We ran r2SCAN on Li2TiCl6 (P-31m, #162) and found that its net moment is 0.0 μB per atom.

When Li2TiSiO5 (Pmn21, #31) is calculated with r2SCAN, the net moment is 0.0 μB per atom.

When MoNiP2 (P63/mmc, #194) is calculated with r2SCAN, the net moment is 0.0 μB per atom.

We ran r2SCAN on Ca3C3O (P4/mmm, #123) and found that its net moment is 0.0 μB per atom.

We ran r2SCAN on NaLiTe2O6 (R3, #146) and found that its net moment is 0.0 μB per atom.

We ran r²SCAN+rVV10 on Zn2GaPS2 (Imm2) and found that its net moment is 0.0 μB per atom.

We ran r2SCAN on Li2ZrTe3 (C2/m, #12) and found that its net moment is 0.0 μB per atom.

We ran r²SCAN+rVV10 on AgGa3As2Se2 (P-4m2, #115) and found that its net moment is 0.0 μB per atom.

We ran r2SCAN on Mg3CuAl3Si2 (P3m1, #156) and found that its net moment is 0.0 μB per atom.

We ran r²SCAN+rVV10 on Ba2Ca2CTe2 (I4/mmm, #139) and found that its net moment is 0.0 μB per atom.

When HgPt4S5 (P2/c) is calculated with r²SCAN+rVV10, the net moment is 0.0 μB per atom.

We ran r2SCAN on CoSCl8 (I212121, #24) and found that its net moment is 0.0 μB per atom.

We ran r2SCAN on PtAlSe (P21/c, #14) and found that its net moment is 0.0 μB per atom.

When C6H4O4N4 (P-1, #2) is calculated with HSE06+D3, the net moment is 0.0 μB per atom.

When K2CuVO5 (P21/m, #11) is calculated with r²SCAN+rVV10, the net moment is 0.0 μB per atom.

We ran PBEsol on LiCoAl2 (Fm-3m, #225) and found that its net moment is 0.0 μB per atom.

We ran PBEsol on RbWN2 (Fd-3m, #227) and found that its net moment is 0.0 μB per atom.

When Bi2(IO3)3(IO4) (P212121, #19) is calculated with r2SCAN, the net moment is 0.0 μB per atom.

We ran r2SCAN on YCuSnS3 (Cmcm, #63) and found that its net moment is 0.0 μB per atom.

We ran r²SCAN+rVV10 on Sr2Cd2I (P63/mmc, #194) and found that its net moment is 0.0 μB per atom.

When GaAl2AsS3 (Pmm2) is calculated with r²SCAN+rVV10, the net moment is 0.0 μB per atom.

When Zr3Ti2Si3B (P63/mcm, #193) is calculated with r2SCAN (remark: the magnetic order is undecided), the net moment is 0.0 μB per atom.

When Na5F7 (R-3m, #166) is calculated with LDA, the net moment is 0.0 μB per atom.

We ran r²SCAN+rVV10 on CsIF (I4/mmm, #139) and found that its net moment is 0.0 μB per atom.